formula	space group	case	functional	remark	vacuum work function [eV]
W$_{3}$GaAl$_{3}$Ge$_{2}$	C2, no. 5	(001) facet, 20.0-Å-thick slab	r2SCAN+SOC	-	4.38
hexagonal UPt$_{3}$	-	(0001) facet, 9.9-Å-thick slab	rVV10	-	4.73
BaSrZnAl	R3m	(11-20) surface, 4.5 Å film	DFT-HSE06	-	2.57
Nb$_{4}$ZnSi	P4/mcc, no. 124	(101) facet, 5.9-Å-thick slab	HSE12	-	3.97
Hf3RhCu2	P4/mmm	(101) surface, 9.2 Å film	r2SCAN+SOC	-	3.89
Eu$_{5}$Pd$_{2}$	C2/c, no. 15	(100) facet, 8.2-Å-thick slab	DFT-r2SCAN	-	2.45
SrZn2Al2	I4/mmm	(100) surface, 6.3 Å film	DFT-r2SCAN	-	3.55
CoCuAl2	Fm-3m	(110) surface, 10.2 Å film	r2SCAN+rVV10	-	4.83
Sc3Te4	C2/m	(110) surface, 7.8 Å film	DFT-HSE06	-	4.03
Cr$_{3}$N$_{2}$	R$\bar{3}$c, no. 167	(0001) facet, 9.4-Å-thick slab	DFT (LDA)	-	5.96
RhAg$_{8}$	I4/mmm, no. 139	(001) facet, 6.1-Å-thick slab	N12	-	4.06
Ta$_{2}$CoAl$_{3}$	P6$_{3}$/mmc, no. 194	(10$\bar{1}$0) facet, 13.2-Å-thick slab	DFT-r2SCAN	-	4.09
BaCuSi	P$\bar{6}$m2, no. 187	(11$\bar{2}$0) facet, 6.2-Å-thick slab	TM	-	2.69
Ba$_{2}$Sr$_{6}$Au	Fm$\bar{3}$m, no. 225	(111) facet, 14.1-Å-thick slab	DFT-r2SCAN	-	2.57
PdCrO$_{4}$	I4$_{1}$md, no. 109	(110) facet, 8.9-Å-thick slab	DFT-r2SCAN	-	6.58
Ba$_{2}$NiCu	R3m, no. 160	(11$\bar{2}$0) facet, 6.4-Å-thick slab	HISS	-	2.48
Hf2NbTe6	-	sheet	r2SCAN+D3(BJ)-ATM	-	4.71
La2PtPd2	Immm	(001) surface, 12.1 Å film	DFT-HSE06	-	2.28
Rh$_{2}$NiSn	Fm$\bar{3}$m, no. 225	(110) facet, 6.5-Å-thick slab	optPBE-vdW	-	4.82
LuCu2Si2	I4/mmm	(100) surface, 7.7 Å film	DFT-r2SCAN	-	4.33
CaMg$_{5}$Pt$_{6}$	Cmmm, no. 65	(010) facet, 6.4-Å-thick slab	DFT-HSE06	-	4.18
Lu$_{2}$BiO$_{2}$	I4/mmm, no. 139	(101) facet, 7.2-Å-thick slab	HSEsol	doubtful	2.89
WC-type ruthenium monoboride	-	(11$\bar{2}$0) facet, 9.9-Å-thick slab	optPBE-vdW	-	4.63
Ca$_{6}$PdBi$_{2}$	-	thin (10$\bar{1}$0)-oriented layer, roughly 7 angstroms thick, using the ordered phase's crystallographic axes, outermost calcium atoms replaced by strontium	TM	-	2.70
Au$_{2}$Cu$_{3}$	R$\bar{3}$m, no. 166	(0001) facet, 3.6-Å-thick slab	DFT-PBEsol	doubtful: the k-mesh, or the interpolation on it, may be too coarse	5.22
YRh2As2	P4/nmm	(100) surface, 8.3 Å film	DFT (LDA)	-	4.44
MgLa2N2	I4/mmm	(101) surface, 10.8 Å film	DFT-HSE06	-	2.42
Ti5MoCu2	I4/mmm	(100) surface, 8.9 Å film	DFT-r2SCAN	-	4.23
SrIrNiZn	R3m	(11-20) surface, 4.2 Å film	DFT-r2SCAN	-	3.93
BaMg$_{3}$	P6$_{3}$/mmc, no. 194	(0001) facet, 8.0-Å-thick slab	DFT (LDA)	-	2.62
RuIrO$_{4}$	I4$_{1}$md, no. 109	(100) facet, 9.5-Å-thick slab	DFT-r2SCAN	-	5.77
Hf$_{3}$Ti$_{2}$S$_{4}$Se$_{6}$	-	Ga dopant on a Ti site (next to 1 S and 5 Se) in a sheet, substituted fraction x = 1/4	DFT-HSE06	doubtful	6.38